Computed values

rocksaline MgMoN$_2$
functional: HSE06
lowest optical phonon at the zone centre (negative if imaginary): 124.1 cm⁻¹

Cu3AsS4 [I-42m], +1% uniaxial strain along [100]
functional: MACE-MPA-0 (machine-learned potential)
lowest optical phonon at the zone centre (negative if imaginary): 77.51 cm⁻¹

SrCu$_4$In intermetallic [#216]
functional: SevenNet-0 (machine-learned potential)
lowest optical phonon at the zone centre (negative if imaginary): 85.88 cm⁻¹

magnesium gold fluoride (MgAuF$_4$) [#14]
functional: LDA
lowest optical phonon at the zone centre (negative if imaginary): -27.58 cm⁻¹

zirconium niobium nitride (Zr$_5$NbN$_6$) [#187]
functional: SevenNet-l3i5 (machine-learned potential)
lowest optical phonon at the zone centre (negative if imaginary): 76.45 cm⁻¹

rubidium silver rhodium fluoride (RbAg$_2$RhF$_6$) [#148]
functional: WC
lowest optical phonon at the zone centre (negative if imaginary): 60.47 cm⁻¹

NbWPd$_2$ intermetallic [#47]
functional: PBEsol
lowest optical phonon at the zone centre (negative if imaginary): 101.2 cm⁻¹
electron-phonon coupling constant λ: 0.369
electrons' mean free path at 300 K: 8.289 nm

MnInGaTe4 [I-4], on the lattice of MgInGaTe4
functional: PBEsol
lowest optical phonon at the zone centre (negative if imaginary): 48.68 cm⁻¹

β-Sn [#141], uniaxial [100] strain of -1.2%
functional: HSE06
lowest optical phonon at the zone centre (negative if imaginary): 47.86 cm⁻¹

rock-salt ZrN, [001]–[110] shear strain: +6.75%
functional: rVV10
lowest optical phonon at the zone centre (negative if imaginary): 457.5 cm⁻¹

ordered Mg$_{0.5}$Hg$_{0.5}$S [#166], ε$_{biax}$ = -0.5% in the (0001) plane
functional: r²SCAN
lowest optical phonon at the zone centre (negative if imaginary): 83.68 cm⁻¹
mean electronic relative permittivity: 5.403
long-wavelength refractive index (mean over directions): 2.324
birefringence (extraordinary less ordinary index): 0.826

Nb$_2$VZn intermetallic [#123]
functional: PBEsol
lowest optical phonon at the zone centre (negative if imaginary): 132.8 cm⁻¹
resistivity from phonons at 300 K (in the basal plane): 34.28 μΩ cm
resistivity from phonons at 300 K (along c): 43.93 μΩ cm
electron-phonon coupling constant λ: 0.899
electrons' mean free path at 300 K: 2.783 nm